We ran DFT (r2SCAN) on Ce₂PdGa₁₀ in I4/mmm and found that its density of states at the Fermi level is 0.28 per eV per atom. When Sr3Pd2Zn3 in Cmcm is calculated with DFT (r2SCAN), the density of states at the Fermi level is 0.50 per eV per atom. When LiCu₂Sn in P6₃/mmc is calculated with DFT (r2SCAN), the density of states at the Fermi level is 0.21 per eV per atom. We ran DFT (r2SCAN) on Cu₁₅Ga₄Si in P4/mmm and found that its density of states at the Fermi level is 0.26 per eV per atom. When MnCoB in Pmma is calculated with DFT (r2SCAN), the density of states at the Fermi level is 0.34 per eV per atom. When Zr₃N in Cmme is calculated with DFT (r2SCAN), the density of states at the Fermi level is 0.58 per eV per atom. When CaLaPtCu in Amm2 is calculated with DFT (r2SCAN), the density of states at the Fermi level is 0.69 per eV per atom. When Mg3Pd2As2 in Pbcm is calculated with DFT (r2SCAN), the density of states at the Fermi level is 0.17 per eV per atom. When CaCu₄As₃ in P4/mmm is calculated with DFT (r2SCAN), the density of states at the Fermi level is 0.26 per eV per atom. When Zr₆RhIn₂ in P6̄2m is calculated with DFT (r2SCAN), the density of states at the Fermi level is 1.00 per eV per atom. We ran DFT (r2SCAN) on Hf₂Ni₇ in C2/m and found that its density of states at the Fermi level is 0.79 per eV per atom. When GdThAu2 in Pmn21 is calculated with DFT (r2SCAN), the density of states at the Fermi level is 0.85 per eV per atom.